Calculated properties

r²SCAN predicts that Cr5Cu (Cmmm) has a density ρ of 7.864 g cm⁻³, an average distance from each atom to its closest neighbor of 2.431 Å, an a-axis length of 3.973 Å, a b-axis length of 11.87 Å, a lattice parameter c of 2.896 Å and an avg. 1NN shell distance (Cr site) of 2.596 Å.

LDA predicts that Ga5P4As (Imm2) has a heat of formation of -0.37 eV per atom.